mBEEF gives tetragonal Ta<sub>2</sub>ZrHfGe<sub>2</sub> (space group I4mm) a volume per atom of 17.9 Å3/atom. r²SCAN predicts that monoclinic Mo<sub>2</sub>Ti<sub>2</sub>C<sub>3</sub> (space group C2/m) has a volume per atom of 11.3 Å3/atom. SevenNet-l3i5 (machine-learned potential) gives Nb2WMo4 (space group R3m) a volume per atom of 16.5 Å3/atom. GAM predicts that orthorhombic CdPb<sub>3</sub>S<sub>4</sub> (space group Pmmm) has a volume per atom of 27.1 Å3/atom.